Computed values

compound & space group & system & functional & E − E$_{ref}$ (PBEsol, ref: lower-energy structure in the trial report) [meV/atom] \\
\hline
rocksalt-derived Mg$_{2}$N$_{3}$Nb & C2/m & compare: structure & PBEsol against the same structure & -12 \\
MDH (Mg(OH)$_{2}$) & Fdd2 & compare: structure & PBEsol against the same structure & 28 \\
lutetium oxide chloride (LuOCl) & P4/nmm & compare: structure & PBEsol against the same structure & 63 \\
cubic sodium metaniobate & - & compare: structure & PBEsol against the same structure & 24 \\